| Crystal | System | Theory | Remark | Result |
|---|---|---|---|---|
| Si$_{0.5}$Ge$_{0.5}$(100) 2×1 with a single Cl bonded to each dimer atom | etch step (*Ge)(*Si)(*SiCl)GeCl + Cl(g) → (*Si)(*SiCl)GeCl2 + *Ge• (Cl• breaking the Ge-Ge back bond), at a site where one Ge atom starts bonded to Cl at 2.16, Si at 2.41, Si at 2.47, Ge at 2.44 Å, 1.22 nm² cell | r2SCAN+rVV10 | its electronic state is in doubt; one random arrangement of the alloy; other bonds change too; the saddle may be that of another motion; without the halogen atom's spin-orbit coupling | ΔZPE of the transition state relative to the separated reactants 0.01 eV |
| ZB ZnS(110) at a coverage of 1 H$_{2}$S per top-layer Zn (2/3 as H$_{2}$S*, 1/3 as SH* + H*) | band of the S-H stretch of weakly hydrogen-bonded SH2 bonded to Zn (the 3rd highest in wavenumber of 4 such; one mode per cell), cell area 1.2 nm² | GGA-PBEsol | - | vibrational frequency in the harmonic approximation 2136 cm-1 |